Computed values

triclinic Hg2Zn3Se2STe2 (P1, #1), P1 chemical order, 59% hetero-pairs | Stillinger-Weber (force field) | volume: 26 Å³/atom